DFT results

PBEsol predicts that carbon substituting for nitrogen (C_N) (site 2 of 6) in GaAl₂N₃ (P3m1, no. 156) (16.7% C) (remark: doubtful) has a total spin moment per cell of 0.210 Bohr magnetons and a maximum local spin moment of 0.120 Bohr magnetons. PBEsol predicts that the (100) face of Zn₃STe₂ (I4̄m2, no. 119) (4.2 Å film) has a calculated band gap of 1.75 eV. MACE-MPA-0 (machine-learned potential) predicts that ordered Sc₀.₅In₀.₅N (P3m1, no. 156) has a stiffness matrix element C44 of 42.95 GPa, a Hill-averaged Poisson ratio of 0.322, a longitudinal sound speed in the polycrystalline material of 5.759 km s⁻¹, a S-wave velocity of the polycrystalline material of 2.951 km s⁻¹ and a Debye temperature Θ_D from the average sound velocity of 397.1 K. PBE predicts that the (010) face of YAl₃N₄ (Cm, no. 8) (4.9 Å film) has a mean NN distance of 1.888 Å, a vertical distance between the film's topmost and bottommost nuclei of 3.822 Å and a shortest interatomic distance d_min of 1.812 Å.